Formula	Symmetry	Case	Method	Remark	Result
Ru	P63/mmc	Ti-N pair (Ti on Ru's site and interstitial N), 96-site supercell, 3.36 Å apart, sharing 3 host neighbours, N beside 6 Ru	RPBE on rescaled r²SCAN geometries	not checked against measurements	binding energy (positive if they attract) 0.153 eV
Mo	Im-3m	Ru-H pair (Ru on Mo's site and interstitial H), 108-site supercell	DFT (r2SCAN)	not checked against measurements	binding energy (of the most stable configuration found, positive if they attract) 0.107 eV